Relaxed structures from a DFT study of these cases:
- Mg on Ga's site with added H near the interface of Si3N4 on the polar faces of GaN
- Mg on Ga's site near the interface of Si3N4 on the polar faces of GaN

They can include metastable forms and reference structures, such as a clean host or a free molecule. Learned potentials proposed many of the starting structures, and made any amorphous part.

A periodic cell (Ga74H21MgN146Si50, charge -1), relaxed in r2SCAN:
292
Lattice="11.4786 0 0 -0.4415 11.4701 0 -0.2932 -0.2245 23.9293" pbc="T T T"
H 7.25 10.311 0.017
N 10.162 1.232 0.441
N 0.034 6.63 0.542
N 9.184 4.405 0.683
N 1.688 0.433 0.828
N 6.994 1.967 0.786
N 3.84 2.715 0.838
N 0.764 3.567 0.834
N 6.134 4.981 0.762
N 2.169 8.858 0.825
N 10.541 9.637 0.777
N 4.304 11.092 0.779
N 3.06 5.777 0.851
N 8.306 7.356 0.922
N 5.265 8.079 0.885
N 7.42 10.407 1.006
Ga 8.737 2.5 1.256
Ga 9.236 10.972 1.321
Ga 6.531 0.277 1.449
Ga 0.407 1.678 1.36
Ga 5.694 3.171 1.411
Ga 10.951 4.874 1.42
Ga 4.752 6.263 1.414
Ga 1.788 7.03 1.363
Ga 10.137 7.843 1.351
Ga 0.843 10.185 1.387
Ga 3.371 0.902 1.457
Ga 2.586 4.09 1.466
Ga 7.848 5.562 1.46
Ga 3.919 9.339 1.491
Ga 6.999 8.617 1.552
N 0.359 1.744 3.328
N 8.797 2.508 3.264
N 10.969 4.833 3.334
N 1.697 7.091 3.341
N 10.109 7.85 3.305
N 9.223 10.94 3.292
N 6.533 0.201 3.395
N 3.476 0.951 3.4
N 5.656 3.262 3.366
N 2.573 4.006 3.404
N 7.876 5.551 3.374
N 4.816 6.319 3.379
N 3.913 9.367 3.405
N 0.817 10.126 3.354
N 7.003 8.615 3.45
Ga 1.683 0.452 3.993
Ga 10.095 1.24 3.992
Ga 7.015 1.998 3.966
Ga 3.902 2.736 4.031
Ga 0.805 3.51 4.001
Ga 9.213 4.271 3.986
Ga 6.104 5.033 4.022
Ga 3.026 5.811 3.989
Ga -0.047 6.604 4.014
Ga 8.352 7.339 4.014
Ga 2.124 8.864 4.022
Ga 10.535 9.65 3.989
Ga 7.457 10.429 4.006
Ga 5.232 8.087 4.059
Ga 4.345 11.16 4.059
N 10.096 1.234 5.943
N 7.01 1.991 5.931
N 9.217 4.281 5.931
N 3.026 5.808 5.947
N -0.057 6.579 5.947
N 8.339 7.346 5.941
N 10.532 9.651 5.936
N 7.449 10.416 5.945
N 1.691 0.466 5.95
N 3.905 2.747 5.976
N 0.813 3.512 5.951
N 6.116 5.035 5.959
N 5.23 8.098 5.987
N 2.137 8.874 5.958
N 4.342 11.163 5.997
Ga 6.562 0.209 6.604
Ga 3.445 0.969 6.628
Ga 0.381 1.731 6.628
Ga 8.769 2.497 6.592
Ga 5.676 3.247 6.597
Ga 2.579 4.027 6.604
Ga 10.985 4.794 6.596
Ga 7.887 5.561 6.569
Ga 4.787 6.305 6.604
Ga 1.712 7.092 6.597
Ga 10.104 7.871 6.611
Ga 7.011 8.629 6.58
Ga 3.895 9.372 6.618
Ga 0.82 10.156 6.642
Ga 9.212 10.92 6.625
N 8.756 2.52 8.539
N 5.669 3.245 8.545
N 11.002 4.779 8.544
N 7.87 5.565 8.502
N 4.791 6.294 8.548
N 1.722 7.093 8.536
N 10.097 7.829 8.513
N 7.006 8.631 8.52
N 9.161 10.968 8.538
N 6.533 0.205 8.561
N 3.457 0.989 8.579
N 0.393 1.729 8.598
N 2.582 4.026 8.56
N 3.915 9.355 8.554
N 0.899 10.173 8.564
Ga 9.208 4.313 9.126
Ga -0.063 6.607 9.131
Ga 8.355 7.356 9.115
Ga 5.251 8.088 9.142
Ga 10.077 1.223 9.186
Ga 6.998 1.983 9.185
Ga 3.903 2.761 9.217
Ga 0.836 3.51 9.24
Ga 6.131 5.023 9.157
Ga 3.013 5.811 9.199
Ga 2.137 8.878 9.216
Ga 7.456 10.415 9.176
Ga 4.315 11.148 9.171
Ga 1.716 0.433 9.277
Mg 10.549 9.681 9.3
N 8.357 7.39 11.041
N 10.068 1.255 11.136
N 9.201 4.349 11.055
N 6.147 4.996 11.109
N 3.009 5.812 11.148
N -0.057 6.649 11.062
N 5.254 8.055 11.082
N 4.284 11.102 11.113
N 6.997 1.967 11.158
N 3.904 2.772 11.177
N 0.832 3.538 11.24
N 2.148 8.846 11.187
N 7.442 10.402 11.157
N 1.736 0.445 11.281
N 10.569 9.774 11.445
Ga 10.964 4.882 11.646
Ga 6.49 0.155 11.709
Ga 8.781 2.569 11.695
Ga 7.88 5.637 11.712
Ga 4.801 6.26 11.703
Ga 7.01 8.598 11.702
Ga 3.933 9.288 11.745
Ga 0.354 1.718 11.848
Ga 5.679 3.23 11.773
Ga 1.675 7.066 11.813
Ga 10.104 7.932 11.751
Ga 3.506 0.976 11.85
Ga 2.603 4.063 11.92
Ga 9.151 11.001 11.876
Ga 0.917 10.116 12.028
H 0.205 1.54 13.39
N 6.099 -0.031 13.54
H 3.867 1.157 13.457
N 8.941 2.947 13.555
N 10.796 5.191 13.588
N 8.075 5.767 13.636
N 5.008 6.101 13.603
N 6.987 8.276 13.598
N 1.404 7.126 13.747
N 9.995 7.795 13.652
N 4.063 8.674 13.75
N 2.948 4.268 13.802
N 5.577 3.141 13.858
N 9.012 0.002 13.952
H -0.014 4.521 13.995
N 1.593 9.817 13.982
H 6.547 3.38 14.095
Si 9.149 4.567 14.079
H 4.268 9.615 14.122
Si 8.4 7.407 14.153
Si 5.497 7.607 14.193
Si 4.556 4.644 14.35
Si -0.215 6.825 14.27
Si 5.552 1.31 14.537
H 0.44 2.654 14.451
Si 2.389 8.333 14.485
H 9.312 10.967 14.483
Si 6.948 11.175 14.622
Si 8.814 1.71 14.714
N 0.549 3.386 15.16
N 7.223 1.373 15.269
Si 2.172 3.894 15.267
Si 0.897 10.589 15.263
N 1.512 0.798 15.511
N 9.202 4.325 15.75
N 10.67 10.631 15.686
N 3.364 2.724 15.85
N 4.64 0.436 15.903
N 10.081 1.829 15.918
N 5.693 7.638 15.909
N 8.466 7.848 15.865
N 6.584 10.166 15.93
N -0.384 6.778 16.024
N 4.708 4.82 16.086
Si 10.607 3.451 16.174
N 2.804 8.031 16.18
Si -0.114 0.796 16.279
Si 3.014 1.162 16.282
H 9.047 5.119 16.357
N 1.952 5.242 16.403
Si 7.036 8.58 16.441
Si 9.806 7.576 16.899
Si 4.376 7.917 16.904
N 1.291 10.026 16.912
Si 5.264 10.854 16.915
H 6.406 2.033 17.044
Si 4.537 3.328 16.976
Si 3.45 5.382 17.201
Si 0.501 5.741 17.157
Si -0.363 10.192 17.306
N 4.25 9.565 17.541
N 11.069 4.198 17.617
Si 2.512 9.156 17.607
N 5.694 2.344 17.713
H 6.811 6.039 17.839
N 2.589 1.341 17.932
N 10.305 8.907 17.947
N -0.15 0.31 18.008
N 9.398 6.428 18.094
N 4.067 6.684 18.105
N 6.856 0.11 18.173
N 3.499 3.99 18.198
N 7.087 8.757 18.156
H 2.038 0.602 18.342
H 8.75 2.127 18.636
N 0.607 6.735 18.596
Si 7.926 5.983 18.796
Si 2.669 2.722 18.935
Si 7.372 10.35 18.881
Si 5.918 1.265 19.145
N 9.637 2.195 19.129
Si 10.059 3.876 19.053
N 8.352 4.417 19.335
N 2.109 8.838 19.344
Si 10.36 0.676 19.423
Si 10.567 6.502 19.377
N 8.978 10.661 19.51
Si 10.111 9.287 19.648
Si 6.502 8.117 19.721
Si 4.278 6.267 19.826
Si 1.606 7.257 19.948
N 4.976 -0.071 19.951
N 1.293 3.018 19.963
N 3.804 2.296 20.128
N 10.924 4.966 20.079
N 5.429 4.893 20.167
N 2.567 5.849 20.277
N 7.499 6.852 20.25
N 9.901 7.762 20.324
N 4.895 7.914 20.277
N 6.638 9.747 20.319
N 6.397 2.465 20.365
Si 7.115 4.028 20.436
N 2.142 0.31 20.512
Si 1.121 4.644 20.614
N -0.028 9.881 20.603
Si 1.719 10.055 20.588
Si 3.775 0.735 20.797
Si 4.894 3.36 20.755
Si 4.781 9.732 20.804
N 10.989 0.928 21.139
Si 1.129 1.591 21.056
H -0.387 10.697 21.115
Si 8.694 7.364 21.473
H 0.166 8.225 21.526
N 0.706 7.361 21.567
N 3.139 9.87 21.68
Si 7.26 10.089 21.917
N 8.363 0.28 22.149
N 7.365 4.292 22.173
N 0.773 4.824 22.322
N 8.204 8.741 22.319
N 4.519 3.632 22.413
N 9.547 6.02 22.364
N 5.53 10.144 22.404
H 7.566 0.815 22.516
N 4.079 0.935 22.472
Si 9.804 1.253 22.506
N 1.676 2.297 22.536
N 10.122 3.029 22.519
H 5.501 6.114 22.56
Si -0.162 6.233 22.654
Si 8.97 4.39 22.839
Si 5.789 4.717 22.945
Si 3.429 2.402 23.048
Si 0.381 3.348 23.045
Si 4.052 10.824 22.962
H 1.934 8.634 23.732
H 10.177 9.398 23.685
H 7.961 7.283 23.84
H 5.007 7.908 23.795

A periodic cell (Ga74H21MgN146Si50, net moment 1 μB), relaxed in r2SCAN:
292
Lattice="11.4786 0 0 -0.4415 11.4701 0 -0.2932 -0.2245 23.9293" pbc="T T T"
H 7.244 10.31 0.016
N 10.162 1.232 0.44
N 0.034 6.632 0.541
N 9.183 4.406 0.683
N 6.992 1.968 0.782
N 3.84 2.717 0.838
N 0.761 3.57 0.835
N 6.131 4.983 0.762
N 2.17 8.86 0.82
N 10.539 9.638 0.772
N 4.302 11.095 0.779
N 1.686 0.442 0.879
N 3.058 5.778 0.867
N 8.304 7.357 0.919
N 5.263 8.081 0.883
N 7.418 10.408 1.004
Ga 8.732 2.503 1.257
Ga 10.132 7.844 1.349
Ga 9.232 10.973 1.32
Ga 0.386 1.697 1.369
Ga 5.697 3.174 1.414
Ga 10.947 4.879 1.422
Ga 4.758 6.266 1.417
Ga 1.781 7.035 1.367
Ga 0.837 10.169 1.386
Ga 6.534 0.279 1.45
Ga 3.392 0.91 1.466
Ga 2.582 4.084 1.47
Ga 7.847 5.564 1.461
Ga 3.92 9.34 1.492
Ga 6.998 8.618 1.553
N 0.357 1.745 3.331
N 8.795 2.509 3.264
N 10.968 4.834 3.335
N 1.696 7.092 3.34
N 10.108 7.851 3.303
N 0.817 10.129 3.348
N 9.222 10.941 3.29
N 6.532 0.202 3.395
N 3.474 0.952 3.403
N 5.655 3.263 3.367
N 2.571 4.008 3.405
N 7.875 5.551 3.374
N 4.814 6.319 3.379
N 3.912 9.368 3.404
N 7.001 8.615 3.45
Ga 1.682 0.454 3.997
Ga 10.09 1.24 3.994
Ga 7.014 1.999 3.969
Ga 3.903 2.74 4.035
Ga 0.803 3.514 4.005
Ga 9.211 4.272 3.987
Ga 6.104 5.034 4.024
Ga 3.025 5.812 3.992
Ga -0.05 6.605 4.015
Ga 8.351 7.339 4.014
Ga 2.125 8.865 4.022
Ga 10.531 9.65 3.988
Ga 7.456 10.429 4.006
Ga 5.232 8.087 4.06
Ga 4.347 11.159 4.061
N 10.095 1.234 5.942
N 7.009 1.991 5.932
N 9.216 4.281 5.931
N 3.025 5.808 5.949
N -0.057 6.579 5.947
N 8.338 7.346 5.941
N 10.532 9.651 5.934
N 7.448 10.416 5.944
N 1.69 0.465 5.951
N 3.904 2.747 5.978
N 0.813 3.512 5.953
N 6.115 5.035 5.96
N 5.229 8.097 5.988
N 2.136 8.874 5.957
N 4.341 11.163 5.998
Ga 6.562 0.208 6.604
Ga 3.444 0.968 6.628
Ga 0.379 1.73 6.628
Ga 8.768 2.497 6.591
Ga 5.677 3.247 6.597
Ga 2.578 4.027 6.605
Ga 10.983 4.794 6.595
Ga 7.887 5.561 6.568
Ga 4.786 6.305 6.605
Ga 1.711 7.091 6.597
Ga 10.103 7.871 6.609
Ga 7.01 8.628 6.578
Ga 3.895 9.371 6.617
Ga 0.818 10.155 6.643
Ga 9.211 10.92 6.623
N 8.756 2.519 8.539
N 5.668 3.244 8.548
N 11.002 4.777 8.545
N 7.869 5.563 8.502
N 1.722 7.091 8.539
N 10.096 7.828 8.513
N 7.005 8.629 8.519
N 9.161 10.967 8.536
N 6.532 0.203 8.561
N 3.456 0.987 8.581
N 0.393 1.727 8.599
N 2.581 4.024 8.564
N 4.789 6.292 8.552
N 3.914 9.353 8.554
N 0.899 10.172 8.565
Ga 9.206 4.311 9.124
Ga -0.065 6.605 9.128
Ga 8.354 7.355 9.112
Ga 5.251 8.088 9.139
Ga 10.076 1.222 9.184
Ga 6.998 1.98 9.181
Ga 3.903 2.758 9.212
Ga 0.833 3.508 9.236
Ga 6.131 5.022 9.154
Ga 3.012 5.809 9.197
Ga 2.136 8.877 9.212
Ga 7.456 10.413 9.172
Ga 4.315 11.145 9.167
Ga 1.715 0.431 9.275
Mg 10.548 9.68 9.295
N 8.356 7.387 11.04
N 10.069 1.253 11.136
N 9.201 4.347 11.054
N 6.148 4.994 11.111
N -0.058 6.647 11.062
N 5.253 8.051 11.083
N 4.284 11.098 11.112
N 6.997 1.963 11.158
N 3.905 2.767 11.183
N 0.832 3.536 11.243
N 3.01 5.807 11.156
N 2.147 8.842 11.187
N 7.444 10.398 11.153
N 1.735 0.443 11.285
N 10.568 9.77 11.444
Ga 10.961 4.88 11.643
Ga 6.492 0.148 11.702
Ga 8.782 2.566 11.692
Ga 7.883 5.635 11.707
Ga 4.806 6.259 11.698
Ga 10.102 7.929 11.745
Ga 7.011 8.597 11.698
Ga 3.932 9.285 11.74
Ga 3.507 0.967 11.847
Ga 0.352 1.715 11.849
Ga 5.684 3.227 11.764
Ga 1.672 7.065 11.806
Ga 2.605 4.054 11.897
Ga 9.151 10.999 11.871
Ga 0.914 10.113 12.02
H 0.205 1.554 13.394
N 6.107 -0.044 13.535
H 3.884 1.156 13.455
N 8.932 2.946 13.554
N 10.788 5.189 13.586
N 8.066 5.767 13.637
N 5.003 6.098 13.608
N 9.994 7.789 13.648
N 6.984 8.275 13.597
N 2.969 4.263 13.822
N 1.411 7.104 13.75
N 4.06 8.668 13.75
N 9.018 -0.002 13.949
N 5.585 3.137 13.868
H -0.026 4.516 13.991
N 1.582 9.797 13.982
H 6.562 3.365 14.089
Si 9.141 4.565 14.079
H 4.264 9.61 14.12
Si 8.398 7.407 14.154
Si 5.497 7.614 14.196
Si -0.221 6.817 14.271
Si 4.599 4.639 14.369
Si 5.567 1.296 14.525
H 0.447 2.663 14.451
Si 2.391 8.324 14.49
H 9.321 10.964 14.479
Si 6.957 11.164 14.617
Si 8.817 1.704 14.709
N 0.545 3.398 15.162
N 7.228 1.363 15.264
Si 2.151 3.922 15.297
Si 0.894 10.581 15.261
N 1.515 0.794 15.499
N 10.67 10.631 15.686
N 9.197 4.328 15.751
N 4.64 0.451 15.892
N 10.085 1.831 15.913
N 3.34 2.751 15.855
N 5.693 7.637 15.911
N 8.466 7.848 15.865
N 6.583 10.164 15.929
N -0.384 6.779 16.024
N 4.725 4.821 16.098
Si 10.6 3.454 16.178
N 2.806 8.027 16.183
Si -0.115 0.795 16.275
Si 3.014 1.163 16.264
H 9.041 5.123 16.356
N 1.956 5.26 16.413
Si 7.037 8.579 16.445
Si 9.805 7.578 16.901
Si 4.379 7.923 16.908
N 1.291 10.027 16.91
Si 5.268 10.861 16.912
H 6.412 2.034 17.047
Si 4.55 3.334 16.985
Si 3.458 5.392 17.211
Si 0.494 5.749 17.165
Si -0.363 10.192 17.307
N 4.247 9.574 17.532
N 11.073 4.201 17.618
Si 2.511 9.159 17.609
N 5.694 2.339 17.712
H 6.814 6.038 17.84
N 2.591 1.351 17.916
N 10.305 8.908 17.947
N -0.144 0.314 18.006
N 9.401 6.429 18.096
N 4.076 6.69 18.11
N 6.855 0.111 18.172
N 3.498 3.987 18.192
N 7.085 8.758 18.158
H 2.003 0.623 18.298
H 8.745 2.131 18.647
N 0.607 6.739 18.599
Si 7.929 5.984 18.798
Si 2.671 2.719 18.938
Si 7.372 10.351 18.881
N 9.64 2.197 19.125
Si 10.061 3.878 19.056
Si 5.918 1.262 19.153
N 8.356 4.418 19.338
N 2.113 8.839 19.342
Si 10.361 0.678 19.421
Si 10.567 6.504 19.382
N 8.979 10.664 19.505
Si 10.111 9.288 19.649
Si 6.505 8.118 19.725
Si 4.283 6.272 19.835
Si 1.608 7.259 19.949
N 4.979 -0.074 19.953
N 1.3 3.019 19.968
N 3.815 2.291 20.118
N 10.93 4.967 20.081
N 5.428 4.892 20.164
N 2.57 5.849 20.274
N 7.5 6.852 20.252
N 9.902 7.764 20.326
N 4.898 7.917 20.281
N 6.641 9.749 20.32
N 6.401 2.466 20.365
Si 7.118 4.028 20.439
N 2.143 0.313 20.502
Si 1.126 4.646 20.616
N -0.025 9.882 20.601
Si 1.72 10.057 20.583
Si 3.776 0.731 20.795
Si 4.897 3.359 20.755
Si 4.783 9.731 20.808
N 10.988 0.928 21.137
Si 1.128 1.587 21.055
H -0.386 10.696 21.114
Si 8.696 7.366 21.476
H 0.17 8.225 21.527
N 0.71 7.36 21.567
N 3.138 9.875 21.678
Si 7.262 10.091 21.919
N 8.363 0.283 22.148
N 7.363 4.295 22.174
N 0.779 4.822 22.325
N 8.207 8.743 22.32
N 4.515 3.633 22.412
N 9.549 6.019 22.363
N 5.531 10.144 22.406
H 7.565 0.817 22.515
N 4.075 0.935 22.471
Si 9.802 1.255 22.503
N 1.67 2.285 22.544
N 10.121 3.03 22.518
H 5.494 6.114 22.558
Si -0.16 6.232 22.655
Si 8.969 4.392 22.84
Si 5.787 4.718 22.945
Si 3.43 2.402 23.048
Si 0.377 3.346 23.044
Si 4.054 10.825 22.962
H 1.936 8.631 23.727
H 10.168 9.396 23.68
H 7.956 7.285 23.838
H 5.007 7.91 23.793

A periodic cell (Ga74H21MgN146Si50, charge +1), relaxed in r2SCAN:
292
Lattice="11.4786 0 0 -0.4415 11.4701 0 -0.2932 -0.2245 23.9293" pbc="T T T"
H 7.24 10.311 0.016
N 10.16 1.231 0.44
N 0.032 6.632 0.54
N 9.182 4.404 0.682
N 6.989 1.968 0.79
N 3.838 2.717 0.837
N 0.759 3.569 0.835
N 6.129 4.982 0.759
N 2.168 8.861 0.819
N 10.538 9.639 0.771
N 4.3 11.095 0.78
N 1.684 0.445 0.881
N 3.053 5.777 0.896
N 8.301 7.356 0.918
N 5.262 8.082 0.88
N 7.416 10.408 1.004
Ga 8.734 2.502 1.259
Ga 10.127 7.846 1.35
Ga 9.23 10.971 1.322
Ga 0.381 1.695 1.373
Ga 5.694 3.176 1.416
Ga 10.944 4.878 1.424
Ga 4.769 6.27 1.416
Ga 1.768 7.045 1.373
Ga 0.834 10.17 1.385
Ga 6.532 0.275 1.454
Ga 3.393 0.908 1.468
Ga 2.574 4.068 1.474
Ga 7.847 5.564 1.46
Ga 3.919 9.34 1.493
Ga 6.998 8.618 1.553
N 0.357 1.745 3.333
N 8.793 2.508 3.263
N 10.967 4.834 3.335
N 1.696 7.092 3.341
N 10.108 7.851 3.302
N 0.816 10.132 3.348
N 9.221 10.941 3.29
N 6.531 0.203 3.396
N 3.472 0.953 3.404
N 5.654 3.263 3.367
N 2.57 4.01 3.406
N 7.873 5.552 3.373
N 4.81 6.319 3.375
N 7 8.615 3.449
N 3.911 9.369 3.404
Ga 1.68 0.455 4.001
Ga 10.087 1.239 3.995
Ga 7.014 1.998 3.971
Ga 3.903 2.739 4.036
Ga 0.799 3.514 4.007
Ga 9.209 4.272 3.987
Ga 6.104 5.034 4.023
Ga 3.024 5.814 3.997
Ga -0.054 6.605 4.016
Ga 8.35 7.34 4.014
Ga 2.125 8.868 4.022
Ga 10.529 9.651 3.987
Ga 7.455 10.428 4.007
Ga 5.232 8.09 4.059
Ga 4.346 11.159 4.062
N 10.096 1.236 5.942
N 7.009 1.993 5.932
N 9.217 4.282 5.931
N 3.025 5.809 5.949
N -0.056 6.58 5.947
N 8.339 7.347 5.94
N 10.533 9.652 5.934
N 7.448 10.418 5.944
N 1.69 0.466 5.954
N 3.903 2.749 5.978
N 0.814 3.513 5.953
N 6.114 5.038 5.959
N 5.228 8.099 5.986
N 2.134 8.876 5.957
N 4.34 11.165 5.998
Ga 6.563 0.21 6.603
Ga 3.444 0.97 6.629
Ga 0.379 1.731 6.63
Ga 8.768 2.498 6.592
Ga 5.677 3.249 6.597
Ga 2.578 4.029 6.607
Ga 10.983 4.795 6.595
Ga 7.888 5.563 6.566
Ga 4.787 6.307 6.605
Ga 1.71 7.093 6.598
Ga 10.103 7.872 6.608
Ga 7.011 8.63 6.576
Ga 3.895 9.373 6.616
Ga 0.817 10.157 6.644
Ga 9.211 10.921 6.622
N 8.758 2.521 8.539
N 5.669 3.246 8.547
N 11.004 4.779 8.545
N 7.872 5.566 8.501
N 1.724 7.093 8.538
N 10.098 7.83 8.512
N 7.006 8.632 8.517
N 9.163 10.97 8.535
N 6.534 0.205 8.56
N 3.457 0.991 8.583
N 0.395 1.73 8.6
N 2.583 4.028 8.565
N 4.791 6.295 8.551
N 3.915 9.356 8.553
N 0.9 10.175 8.567
Ga 9.208 4.313 9.122
Ga -0.062 6.607 9.126
Ga 8.354 7.358 9.108
Ga 5.253 8.091 9.137
Ga 10.078 1.224 9.184
Ga 7 1.983 9.18
Ga 3.905 2.763 9.213
Ga 0.836 3.51 9.237
Ga 6.133 5.025 9.151
Ga 3.015 5.813 9.196
Ga 2.138 8.879 9.211
Ga 7.458 10.415 9.168
Ga 4.317 11.148 9.165
Ga 1.716 0.435 9.275
Mg 10.548 9.682 9.295
N 8.358 7.391 11.039
N 10.073 1.256 11.136
N 9.204 4.349 11.054
N 6.152 4.997 11.109
N -0.055 6.649 11.061
N 5.256 8.054 11.082
N 4.286 11.101 11.111
N 7 1.965 11.157
N 3.908 2.772 11.185
N 0.836 3.539 11.245
N 3.015 5.812 11.155
N 2.149 8.845 11.187
N 7.447 10.4 11.151
N 1.74 0.447 11.29
N 10.569 9.772 11.449
Ga 10.965 4.881 11.639
Ga 6.497 0.15 11.696
Ga 8.784 2.568 11.69
Ga 7.885 5.637 11.698
Ga 4.811 6.261 11.694
Ga 10.105 7.929 11.737
Ga 7.013 8.601 11.695
Ga 3.935 9.287 11.735
Ga 3.514 0.973 11.838
Ga 5.689 3.231 11.764
Ga 1.676 7.067 11.802
Ga 0.354 1.72 11.851
Ga 2.607 4.061 11.904
Ga 9.152 11.003 11.871
Ga 0.917 10.116 12.018
H 0.205 1.55 13.396
N 6.107 -0.051 13.529
H 3.922 1.171 13.464
N 8.931 2.949 13.554
N 10.793 5.189 13.585
N 8.076 5.776 13.633
N 5.021 6.096 13.607
N 9.993 7.779 13.643
N 6.985 8.282 13.598
N 1.412 7.111 13.748
N 2.967 4.28 13.821
N 4.062 8.667 13.75
N 9.015 0 13.949
N 5.585 3.14 13.863
H -0.022 4.514 13.988
N 1.582 9.797 13.983
H 6.561 3.363 14.093
Si 9.147 4.565 14.079
H 4.267 9.61 14.119
Si 8.394 7.417 14.158
Si 5.499 7.617 14.196
Si -0.215 6.813 14.273
Si 4.597 4.636 14.365
Si 5.543 1.293 14.506
H 0.447 2.66 14.454
Si 2.395 8.327 14.484
H 9.318 10.966 14.477
Si 6.953 11.164 14.614
Si 8.812 1.705 14.706
N 0.546 3.396 15.164
N 7.216 1.363 15.252
Si 2.156 3.92 15.29
Si 0.89 10.578 15.263
N 1.51 0.791 15.501
N 10.665 10.627 15.687
N 9.2 4.333 15.751
N 4.636 0.444 15.89
N 10.078 1.831 15.913
N 3.34 2.744 15.854
N 5.696 7.635 15.912
N 8.469 7.854 15.866
N 6.58 10.163 15.928
N -0.381 6.779 16.026
N 4.724 4.818 16.097
Si 10.6 3.452 16.178
N 2.81 8.026 16.182
Si -0.122 0.793 16.275
Si 3.009 1.16 16.265
H 9.043 5.127 16.357
N 1.958 5.258 16.416
Si 7.037 8.58 16.446
Si 9.807 7.578 16.904
Si 4.383 7.915 16.91
N 1.287 10.021 16.91
Si 5.269 10.864 16.91
H 6.406 2.025 17.045
Si 4.545 3.329 16.981
Si 3.461 5.387 17.213
Si 0.494 5.745 17.166
Si -0.366 10.191 17.308
N 4.241 9.572 17.525
N 11.071 4.2 17.62
Si 2.506 9.156 17.613
N 5.681 2.322 17.708
H 6.816 6.034 17.84
N 2.582 1.347 17.917
N -0.146 0.312 18.006
N 10.306 8.905 17.95
N 9.403 6.428 18.099
N 4.076 6.687 18.111
N 6.851 0.107 18.172
N 3.5 3.985 18.195
N 7.082 8.757 18.159
H 1.972 0.631 18.288
H 8.745 2.13 18.649
N 0.608 6.736 18.603
Si 7.93 5.982 18.798
Si 2.672 2.715 18.938
Si 7.371 10.349 18.884
N 9.64 2.195 19.128
Si 10.061 3.874 19.058
Si 5.911 1.255 19.154
N 8.36 4.418 19.342
N 2.113 8.835 19.344
Si 10.359 0.675 19.423
Si 10.568 6.505 19.385
N 8.978 10.662 19.506
Si 6.506 8.117 19.727
Si 10.109 9.288 19.651
Si 4.286 6.268 19.836
N 4.978 -0.083 19.953
N 1.306 3.016 19.973
Si 1.611 7.256 19.953
N 3.824 2.282 20.109
N 10.94 4.966 20.081
N 5.432 4.889 20.163
N 2.573 5.847 20.277
N 7.503 6.852 20.253
N 9.901 7.763 20.329
N 4.898 7.913 20.281
N 6.641 9.746 20.323
N 6.402 2.464 20.359
Si 7.121 4.026 20.439
N 2.142 0.31 20.503
Si 1.137 4.643 20.619
N -0.026 9.878 20.603
Si 1.719 10.054 20.587
Si 3.776 0.726 20.795
Si 4.897 3.357 20.752
Si 4.783 9.725 20.812
N 10.988 0.924 21.138
Si 1.127 1.583 21.056
H -0.387 10.692 21.118
Si 8.694 7.363 21.481
H 0.172 8.225 21.529
N 0.707 7.357 21.566
N 3.136 9.87 21.681
Si 7.262 10.089 21.922
N 8.361 0.281 22.148
N 7.362 4.291 22.174
N 0.782 4.82 22.328
N 8.207 8.74 22.324
N 4.512 3.63 22.408
N 9.551 6.014 22.36
N 5.53 10.14 22.408
H 7.561 0.818 22.506
N 4.077 0.932 22.471
Si 9.8 1.252 22.505
N 1.67 2.281 22.546
N 10.122 3.029 22.516
H 5.49 6.111 22.554
Si -0.162 6.23 22.656
Si 8.968 4.388 22.841
Si 5.787 4.717 22.942
Si 3.431 2.397 23.048
Si 0.373 3.341 23.045
Si 4.053 10.822 22.964
H 1.934 8.632 23.727
H 10.167 9.396 23.679
H 7.952 7.286 23.837
H 5.007 7.913 23.79
